formula	symmetry	system	theory	remark	result
TiPtAl2	Fm-3m	+1% uniaxial strain along [110], other dimensions held	CHGNet 0.3.0 (machine-learned potential)	-	strain-induced change in total energy 0.979 meV/atom; uniaxial stress (tension positive) 1.999 GPa
A7 antimony	-	-1% equibiaxial strain in (0001)	CHGNet 0.3.0 (machine-learned potential)	-	strain-induced change in total energy -0.499 meV/atom; mean in-plane stress σ$_∥$ (positive = tensile) -0.301 GPa
CuMnO$_2$	#2	-1.5% [001] uniaxial strain	SevenNet-0 (machine-learned potential)	-	strain-induced change in total energy 0.885 meV/atom; uniaxial stress (tension positive) -1.545 GPa
SnSi$_5$Ge$_6$	#156	+3% equibiaxial strain in (0001)	PET-OMat-S (machine-learned potential)	-	strain-induced change in total energy 18.85 meV/atom; mean in-plane stress σ$_∥$ (positive = tensile) 4.109 GPa
tantalum pentoxide	#59	-0.5% equibiaxial strain in (100)	PET-OMat-S (machine-learned potential)	-	strain-induced change in total energy 0.997 meV/atom; mean in-plane stress σ$_∥$ (positive = tensile) -2.335 GPa
ordered MgSn$_{0.5}$Ge$_{0.5}$O$_3$	#146	+0.75% [0001]/[11$\bar{2}$0] shear strain	RPBE+D3	doubtful: it includes the strain energy of another functional's geometry	strain-induced change in total energy 0.134 meV/atom
V$_5$CN$_4$	#166	+2% equibiaxial strain in (11$\bar{2}$0)	PET-OMAD-S (machine-learned potential)	-	strain-induced change in total energy 10.64 meV/atom; mean in-plane stress σ$_∥$ (positive = tensile) 9.693 GPa
ordered ZrW$_{0.5}$Mo$_{0.5}$S$_4$	#156	-0.75% [1$\bar{1}$00] uniaxial strain	GFN1-xTB (tight binding)	doubtful: it relaxed to a cell whose proportions differ from the given one's by over 8%	strain-induced change in total energy 0.371 meV/atom; uniaxial stress (tension positive) -0.869 GPa
orthorhombic germanium selenide	-	-0.75% [001] uniaxial strain	DFT-LDA	doubtful: it relaxed to a cell whose proportions differ from the given one's by over 8%	strain-induced change in total energy 0.106 meV/atom; uniaxial stress (tension positive) -0.174 GPa
delafossite ScCuO2	R-3m	+2.4% uniaxial strain along [0001], other dimensions held	GGA-PBEsol	-	strain-induced change in total energy 8.173 meV/atom; uniaxial stress (tension positive) 8.872 GPa
Ge2Si	P3m1	+2% uniaxial strain along [11-20]	PET-OMAD-S (machine-learned potential)	-	strain-induced change in total energy 2.891 meV/atom; uniaxial stress (tension positive) 2.151 GPa
ordered In$_{0.5}$Ga$_{0.25}$Al$_{0.25}$N	#7	+0.8% equibiaxial strain in (001)	GFN1-xTB (tight binding)	-	strain-induced change in total energy 0.999 meV/atom; mean in-plane stress σ$_∥$ (positive = tensile) 1.336 GPa
ordered Mg$_{0.4}$Zn$_{0.6}$O	#44	-1.5% equibiaxial strain in (001)	DFT-LDA	-	strain-induced change in total energy 1.446 meV/atom; mean in-plane stress σ$_∥$ (positive = tensile) -1.365 GPa
magnesium sulfide	#156	-1% equibiaxial strain in (0001)	r²SCAN	-	strain-induced change in total energy 1.571 meV/atom; mean in-plane stress σ$_∥$ (positive = tensile) -1.119 GPa
Si$_6$Ge$_3$CSn$_2$	#1	+3% equibiaxial strain in (010)	GGA-PBEsol	-	strain-induced change in total energy 18.13 meV/atom; mean in-plane stress σ$_∥$ (positive = tensile) 4.494 GPa
ordered Cd$_{0.5}$Zn$_{0.5}$S$_{0.5}$Se$_{0.5}$	#25	+2.25% equibiaxial strain in (100)	Stillinger-Weber (force field)	-	strain-induced change in total energy 9.234 meV/atom; mean in-plane stress σ$_∥$ (positive = tensile) 2.713 GPa